Calculations on AsHgSbSn<sub>3</sub> (space group #11) with r2SCAN+rVV10 yield a ρλ along the worst axis of 19.5 ×10⁻¹⁶ Ω m².
Calculations on C<sub>15</sub>H<sub>12</sub>N<sub>4</sub>O<sub>4</sub> (space group #2) with r2SCAN+rVV10 yield an energy separation between the two highest valence bands of 0.02 eV.
Calculations on TiBr2F (space group Immm) with r2SCAN+U+rVV10 yield an electron m* (∥ b) of 1.4 mₑ and an a-axis electron effective mass of 2.8 mₑ.
With hybrid DFT (HSE06), we obtain for Fe<sub>6</sub>O<sub>13</sub>Sr<sub>4</sub> (space group #45) a calculated direct gap E<sub>g</sub>^dir of 2.41 eV.